DFT results

[PBE0-D3(BJ)//ωB97X-D3(BJ)] dissociative electron capture by PH(SiH₃) in the gas phase giving PH + SiH₃⁻ (remark: not checked against measurements): thermochemical threshold energy at 0 K = 1.50 eV
[r2SCAN-D4//ωB97X-D3(BJ)] dissociative electron capture by gaseous SBr₂ to give SBr + Br⁻ (remark: not checked against measurements): thermochemical threshold energy at 0 K = -1.23 eV
[PBE0-D3(BJ)//ωB97X-D3(BJ)] gas-phase dissociative ionization e⁻ + Ga(acac)2 → Ga(acac)⁺ + acac + 2 e⁻, acac: acetylacetonato (remark: not checked against measurements): thermochemical threshold energy at 0 K = 9.81 eV
[r2SCAN-D4//ωB97X-D3(BJ)] gas-phase ion-pair formation e⁻ + TeH(OSiMe3) → Te(OSiMe3)⁺ + H⁻ + e⁻ (remark: not checked against measurements): thermochemical threshold energy at 0 K = 9.62 eV
[B2GP-PLYP-D3(BJ)//ωB97X-D3(BJ)] the gas-phase dissociative ionization e⁻ + MnMe2 → MnMe⁺ + CH3 + 2 e⁻ (remark: not checked against measurements): thermochemical threshold energy at 0 K = 9.28 eV
[ωB97M-V//ωB97X-D3(BJ)] the gas-phase dissociative electron attachment e⁻ + BH(NMe3) → BH⁻ + NMe3 (remark: not checked against measurements; a ground state's spin is unsure): thermochemical threshold energy at 0 K = 0.92 eV
[PBE0-D3(BJ)//ωB97X-D3(BJ)] gas-phase ion-pair formation e⁻ + AlH2(NEtMe) → AlH2⁻ + NEtMe⁺ (rearranged) + e⁻ (remark: not checked against measurements): thermochemical threshold energy at 0 K = 8.09 eV
[PBE0-D3(BJ)//ωB97X-D3(BJ)] gas-phase dissociative electron attachment e⁻ + MoO2Cl2(SMe2) → MoO2Cl2⁻ + Me2S (remark: not checked against measurements): thermochemical threshold energy at 0 K = -1.98 eV
[ωB97M-V//ωB97X-D3(BJ)] CuH + F⁺ + 2e⁻ channel in the electron ionization of gas-phase CuHF (remark: not checked against measurements): thermochemical threshold energy at 0 K = 20.77 eV
[CCSD(T)//ωB97X-D3(BJ)] gas-phase dissociative electron attachment e⁻ + SiMe2(NMe2) → SiMe2 + NMe2⁻ (remark: not checked against measurements): thermochemical threshold energy at 0 K = 2.40 eV
[B2GP-PLYP-D3(BJ)//ωB97X-D3(BJ)] the gas-phase dissociative electron attachment e⁻ + SnCl3(NEt2) → SnCl2(NEt2) + Cl⁻ (remark: not checked against measurements): thermochemical threshold energy at 0 K = -0.25 eV
[CCSD(T)//ωB97X-D3(BJ)] gas-phase dissociative attachment (e + BCl₃(PH₃) → PH₃ + BCl₃⁻) (remark: not checked against measurements): thermochemical threshold energy at 0 K = -0.29 eV